Calculated properties

At the sX-LDA level, CaY2As2 (space group P4/mbm) shows a calculated bandgap of 0.00 eV. According to AM05, NbRuN (space group P4/nmm) has a calculated bandgap of 0.00 eV. At the HISS level, In2Ga3As2Sb3 (space group Imm2) shows a calculated bandgap of 0.58 eV. According to HSE12, the (001) face of K2UO4 (potassium uranate) (space group I4/mmm) (film 19.8 angstroms in thickness) has a calculated bandgap of 4.57 eV. According to hybrid DFT (HSE06), Pd2CuSn4 (space group R-3m) has a calculated bandgap of 0.00 eV. According to hybrid DFT (HSE06), a thin (10-10)-oriented layer of Nb2Co3Sn (ca. 9 Å thick, in the ordered crystal's own setting, outermost Co sites occupied by Rh) has a calculated bandgap of 0.00 eV. According to hybrid DFT (HSE06), the (11-20) face of BaLa2Co (space group P-3m1) (film 10.1 angstroms in thickness) has a calculated bandgap of 0.00 eV. At the DFT (r2SCAN) level, Hf3Co (space group Cmcm) shows a calculated bandgap of 0.00 eV. According to TM, a thin (100)-oriented layer of RuCuAl4 (~12 Å thick, outermost Al replaced by In) has a calculated bandgap of 0.00 eV. At the rev-vdW-DF2 level, Ru (ruthenium) (space group R-3m) shows a calculated bandgap of 0.00 eV. Experimentally, Ru (hexagonal, P63/mmc) has a band gap of 0 eV (a metal, no gap). At the hybrid DFT (HSE06) level, the (11-20) surface of Ga4AlN2P3 (space group R3m) (7.2 Å film) shows a calculated bandgap of 1.96 eV. At the HISS level, the (11-20) face of CuSiAsS (space group R3m) (film 9.4 angstroms in thickness) shows a calculated bandgap of 1.24 eV. According to DFT (r2SCAN), antiperovskite Ti3TlC has a calculated bandgap of 0.00 eV. According to PBEsol+SOC, CaEuPBr (space group P2/m) has a calculated bandgap of 0.00 eV. According to DFT (r2SCAN), KRhSeS (space group C2/m) has a calculated bandgap of 1.17 eV. At the HISS level, the (100) surface of Au2SnBi (space group Pmmn) (8.8 Å film) shows a calculated bandgap of 0.00 eV.